First-principles data

theta-Al2O3 [C2/m], vacancy of O next to a vacancy of O, charge +1, spin 1/2, on the O site with 3 Al at a mean 1.83 Å and the O site with 3 Al at a mean 1.79 Å, about C1 symmetry, nucleus: Al with 5 O at 1.83 to 1.96 Å, 3.23 Å from the atom with the most spin | DD-PBE0 on HSE06 geometries (remark: this charge is never the stable one; the isotropic part lacks core polarization) | isotropic ²⁷Al HFCC: 30.1 MHz | axial part b of the aluminum-27 hyperfine interaction (A∥ = A_iso + 2b): 3.32 MHz
gas-phase protonolysis TS for Si(OCH3)4 + HI → SiI(OCH3)3 + CH3OH, S = 0 pathway | ωB97X-D3(BJ) | absolute value of the imaginary frequency: 71 1/cm | total Hirshfeld charge of the reactant 1 fragment: 0.12 e
clean monoclinic HfO2(-111) slab, Cl atom (bonded to 2 Hf of the surface) of reacted SiMe2Cl2 (split into C2H6ClSi (on Hf and O) and Cl (on Hf)), surface coverage 0.76 nm⁻² | r2SCAN+rVV10 (remark: other products may be lower) | shortest Cl(adsorbate)–Hf(surface) bond length: 2.61 Å | longest Cl–Hf bond length to the surface: 2.96 Å | height relative to the topmost heavy atom of the surface before adsorption: 0.9 Å
reaction Mo(Cp)* → Mo(cyclo[CCHCHCHCH])* + H* on Mo/Si-terminated tetragonal MoSi2(110) | harmonic transition-state theory on RPBE//rev-vdW-DF2 | base-10 logarithm of the forward reaction rate constant in s⁻¹ at 200 °C: 2.1 | base-10 logarithm of the forward reaction rate constant in s⁻¹ at 300 °C: 3.8 | base-10 logarithm of the forward reaction rate constant in s⁻¹ at 400 °C: 5.0 | 300 °C reverse rate constant per site at unit coverages, log10(k/s⁻¹): 8.5
initially bare Si(111), with adatoms and rest atoms (2×2), after adsorbing 3.9 F per nm², reaction F(g) → F(surface), 1.53 nm² cell | rev-vdW-DF2//r2SCAN+rVV10 (remark: r2SCAN+rVV10 missed its lab check on metals) | mean reaction energy between zero coverage and this coverage: -5.75 eV
amorphous mixed oxide of indium, gallium and zinc in the atomic proportions 1:4:1, O atom (neighbours Ga at 1.83 Å (which has 4 O), Ga at 1.87 Å (4 O), Ga at 2.02 Å (6 O); 3.39 Å from the defect) at an O vacancy (charge +2; the missing O was bonded to 1 In and 2 Ga; nearest metals Ga at 2.6 Å, In at 2.7 Å, Ga at 3.1 Å, Ga at 3.3 Å and Zn at 3.4 Å), 1 eV broadening, energies calibrated against the measured ZnO peak | LAK with a full core hole on r2SCAN geometries (remark: such values missed their lab check; a learned potential made the glass; includes a lasting rearrangement of the glass) | O K-edge absorption onset at a cross section of 0.25 Mb: 532.87 eV | O K-edge absorption centroid position in the 528–548 eV window: 538.82 eV | X-ray absorption peak energy Ep (O K edge, 1st of 2 peaks): 535.2 eV | energy of the 2nd of 2 maxima in the oxygen K-edge X-ray absorption spectrum: 539.2 eV
a-InZnO (In:Zn = 1:5), Zn atom (with a share of the trapped electrons; neighbours O at 1.95 and 1.97 Å; nearest metal Zn at 2.36 Å; 2.09 Å from the defect) at an O vacancy (charge 0; the missing O was bonded to 1 In and 3 Zn; nearest metals Zn at 1.6 Å, Zn at 2.1 Å, Zn at 2.3 Å, In at 2.6 Å and Zn at 3.3 Å) | r²SCAN (remark: not checked against measurements; a learned potential made the glass; with the core hole its sign may differ) | Zn 1s binding energy shift without final-state effects, relative to the Zn average in the defect-free film: 1.18 eV | initial-state Zn 1s core-level binding energy shift relative to the same atom in the defect-free structure: 0.67 eV
zinc oxide, Li–S complex (Li_Zn–S_O), charge 0, spin 1/2, about Cs symmetry, nucleus: O with 4 Zn at 1.95 to 1.99 Å, 3.34 Å from the atom with the most spin, mean of 2 alike | r2SCAN on HSE06 geometries (remark: this charge is never the stable one; in a test radical the isotropic part was over 25% off the all-electron value) | ¹⁷O A_iso: -6.64 MHz | electron–nuclear dipolar coupling constant T for ¹⁷O (A∥ = A_iso + 2T): -6.92 MHz
4H-SiC [P63mc], S on C's site next to a vacancy of Si, on the hexagonal site of C and the quasi-cubic site of Si, net spin 2 μB at charge 0 and 1 μB at charge -1 | DD-r2SCAN (remark: the spin is unsure) | mass-weighted displacement ΔQ between charge states 0 and -1: 0.79 amu^½ Å | ΔR_max between charge states 0 and -1: 0.07 Å
amorphous HfO2/monolayer WS2 stack, W atom (bonded to 5 S at 2.37 to 2.42 Å; 2.4 Å from the defect's centre; 3.0 Å into the monolayer WS2 from the other interface) at an S vacancy (charge -1; spin moment 1 μB; 1.5 Å into the monolayer WS2 from the interface) in a stack | r2SCAN ΔSCF on HSE06+D3(BJ) geometries (remark: atoms' shifts narrowly missed their lab check; one small model of the interface; the mean of any spin-split line) | change in the same atom's W 4f binding energy on introducing the defect: -0.85 eV
nickel, vacancy-assisted diffusion of substitutional Mg on Ni sites, path: the lowest for long-range travel | RPBE | diffusion energy barrier: 1.12 eV
hydroxylated h-La2O3(0001) with 10.0 OH nm⁻², F atom (bonded to C; one of 6 alike) of intact adsorbed hexafluoroacetylacetone (enol), surface coverage 0.83 nm⁻² | r2SCAN on r2SCAN+rVV10 geometries (remark: one of several forms of this termination; the surface is metastable, as it has a lower form; a bond of the surface opens) | ground-state QTAIM charge of F: -0.66 e | range of initial-state F 1s core-level shifts among like atoms (max − min): 0.33 eV